When Y on Al's site next to a vacancy of O in α-Al2O3 (R-3c) (charge +1, spin 1/2, about C1 symmetry, nucleus: O with 4 Al at 1.85 to 1.99 Å, 1.95 Å from the atom with the most spin) is calculated with r2SCAN on HSE06 geometries (remark: in a test radical the isotropic part was over 25% off the all-electron value), the isotropic part of the ¹⁷O hyperfine tensor is -40.6 MHz and the A_dip(¹⁷O) (A∥ = A_iso + 2A_dip) is -6.61 MHz.
When interstitial O next to interstitial O in HfO2 (Pca21) (charge -1, spin 1/2, about C1 symmetry, nucleus: O with 3 Hf at 2.04 to 2.17 Å, 2.51 Å from the atom with the most spin) is calculated with DFT-HSE06 (remark: this charge is never the stable one; the electron may be partly the host's own), the isotropic part of the ¹⁷O hyperfine tensor is -6.78 MHz, the A_dip(¹⁷O) (A∥ = A_iso + 2A_dip) is -5.61 MHz, the ¹⁷O quadrupolar coupling constant CQ is 1.89 MHz, the asymmetry parameter of the electric-field-gradient (EFG) tensor is 0.58, the Voronoi spin population of the atom is 0.030 electrons and the s-orbital spin population in the atom's PAW sphere is 0.001 electrons.
We ran DFT-HSE06 on Ti_Zr in monoclinic ZrO₂ (charge -1, spin 1/2, about C1 symmetry, nucleus: O with 1 Ti at 2.03 Å and 2 Zr at 2.04 to 2.11 Å, 2.03 Å from the atom with the most spin) and found that its isotropic part of the ¹⁷O hyperfine tensor is 4.49 MHz, its A_dip(¹⁷O) (A∥ = A_iso + 2A_dip) is -1.80 MHz, its ¹⁷O quadrupolar coupling constant CQ is -1.12 MHz, its asymmetry parameter of the electric-field-gradient (EFG) tensor is 0.61, its Voronoi spin population of the atom is 0.013 electrons and its s-orbital spin population in the atom's PAW sphere is -0.001 electrons.